hexagonal ZnLuNi in P6̄2m, #189
functional: HISS
atomic volume: 17 A^3/atom

tetragonal InWTi₂ in P4/mmm, #123, uniaxial strain ε = +2% along [110]
functional: r2SCAN
remark: without LO-TO splitting
highest Γ-point phonon frequency: 293 cm⁻¹

tetragonal Ga₂VF₄ in I4/mmm, #139
functional: PBEsol
shear modulus (VRH average): 31.62 GPa
VRH Young's modulus: 81.04 GPa
single-crystal elastic constant C11: 161.3 GPa
single-crystal elastic constant C12: 35.21 GPa
single-crystal elastic constant C13: 12.73 GPa
single-crystal elastic constant C33: 122.6 GPa

zinc-blende BeSe in F-43m, -1.5% biaxial strain in the (001) plane
functional: LDA
calculated E_g (direct): 4.483 eV
observed: unstrained BeSe (zincblende, F-43m): smallest direct gap 5.5 eV (direct gap at zone centre)

HfSi3C4 in P-4m2
functional: HSE06
calculated energy band gap: 1.4 eV

monoclinic Bi₃YO₂S₄ in Cm, #8
functional: r2SCAN
mean high-frequency relative permittivity: 9.806
n_∞ (orientational average): 3.131

cubic GaAgTi₂ in Fm3̄m, #225
functional: N12-SX
calculated energy band gap: 0.0 eV

tetragonal Cu₄PtCoMg₂ in I4/mmm, #139
functional: PBEsol+SOC
remark: not the ground state
D(E) averaged from about 0.2 eV below to about 0.2 eV above E_F: 0.513 states/eV per atom
largest atomic spin magnetic moment: 1.043 μB
maximum absolute local orbital moment: 0.095 μB